DFT results

Crystal  Space group  Case  Theory  Remark  Surface energy γ [J m-2]
Ba3Sn2O5S2  P4/mmm  (112) surface  r²SCAN+rVV10  -  1.28
barium nickelate (BaNiO3)  P6_3cm, no. 185  (11-20)-oriented surface, non-spin-polarized  DFT (r2SCAN)  -  0.69
Nb3V3O8  P2/m, no. 10  (101)-oriented surface  r²SCAN+U  -  1.85
Sc2MoTc3  P6_3/mmc, no. 194  (10-12)-oriented surface  DFT (r2SCAN)  -  2.44
La6Ni6P16S  R3m, no. 160  (10-11)-oriented surface, non-spin-polarized  DFT (r2SCAN)  -  1.08
Ga2Si3Se2  P-3m1, no. 164  (01-11)-oriented surface  r²SCAN+rVV10  may be polar  1.21
BeAl2SiP4  I-4, no. 82  (102)-oriented surface  DFT (r2SCAN)  -  1.11
holmium digallide (HoGa2)  P6/mmm, no. 191  (11-21)-oriented surface  DFT (r2SCAN)  -  1.39
ZnAl2GeN4  I-4, no. 82  (110)-oriented surface  DFT (r2SCAN)  -  2.67
CsGaOF2  Pbcm, no. 57  (120)-oriented surface  DFT (r2SCAN)  -  0.21
Fe2Pd  Immm  (001) surface  DFT (r2SCAN)  -  1.98
LuBiTe3  Fddd, no. 70  (111)-oriented surface  DFT (r2SCAN)  -  0.21
SrPd2Al2  P4/nmm, no. 129  (113)-oriented surface  DFT (r2SCAN)  -  1.09
thionyl fluoride (SOF2)  P2_1/c, no. 14  (001)-oriented surface  r²SCAN+rVV10  -  0.10
Sr2Ir  Fm-3m, no. 225  (111)-oriented surface  DFT (r2SCAN)  -  0.54
CsRb2Hf3Ge3TaO16  Cm, no. 8  (001)-oriented surface  DFT (r2SCAN)  -  0.63